Calculated properties

With DFT-HSE06, we obtain for silicon incorporated on the phosphorus sublattice in monoclinic LaAs2P3 [P21/m, no. 11] (Wyckoff position 4f (0.38, 0.59, 0.02)) a (1−/0) defect level above the top of the valence band of 0.02 eV and a (1−/0) defect level below the bottom of the conduction band of 0.07 eV.
Calculations on the (112) tetragonal TiCu4Te4 surface [I-42m, no. 121] (Cu termination above 2 Cu, Cu and 4 Te, from the bulk band edges) with DFT-r2SCAN yield an EA of 4.07 eV.